Computed values

| Compound | Space group | System | Functional | Remark | Result | lab value |
|---|---|---|---|---|---|---|
| ordered CuGaS₁.₅Se₀.₅ | Cm, No. 8 | - | vdW-DF-C09 | doubtful: it includes the strain energy of another functional's geometry | formation energy -0.52 eV per atom | - |
| ordered Zn₀.₂Cd₀.₈S₀.₄Te₀.₆ | R3m, No. 160 | - | r²SCAN | - | formation energy -0.64 eV per atom | - |
| Co₂GaTi | Fm-3m, No. 225 | (001) plane strained biaxially by +3% | r²SCAN | - | magnetic moment 0.26 μB per atom | unstrained Co2GaTi (L2_1, Fm-3m): saturation moment per atom 0.188 μB |
| Al₃Rh₂ | P-3m1, No. 164 | - | optB88-vdW | - | formation energy -0.86 eV per atom | - |
| LaLiSe₂ | P-3m1, No. 164 | - | r²SCAN | - | calculated smallest direct gap 2.429 eV | - |
| Sr2AlFeO6 | Fm-3m | - | BEEF-vdW | not the ground state | volume 11.2 Å³ per atom | - |
| Al4SnSb2Te | I-42m | - | PBEsol0+SOC | - | calculated band gap 1.98 eV | - |
| Al₄AsBi₃ | Pmm2, No. 25 | - | N12 | - | formation energy 0.15 eV per atom | - |
| ordered Cs₀.₅Rb₂.₅AuBr₂ | C2/m, No. 12 | - | GGA-PBEsol | - | shear modulus (Hill average) 6.05 GPa; Young's modulus (Hill average) 15.63 GPa; highest zone-centre vibration of the computed cell 88.50 cm⁻¹; energy of mixing from Rb3AuBr2 and Cs3AuBr2 in the Immm structure 1.584 meV/atom; Poisson's ratio (Hill average) 0.291; longitudinal speed of sound in a polycrystal 2.194 km/s | - |
| ordered Mg₀.₁₂₅Cd₀.₈₇₅S₀.₁₂₅Se₀.₈₇₅ | P3m1, No. 156 | - | mBEEF | - | hole mass (harmonic mean over directions) 0.414 m_e | - |
| Hg7S2Se2Te3 | R3m | - | PET-OMat-S+D3(BJ) (machine-learned potential) | without LO-TO splitting | highest zone-center phonon 239 cm⁻¹ | - |
| β-indium monoselenide | - | - | DFT-LDA | - | volume 28.4 Å³ per atom | - |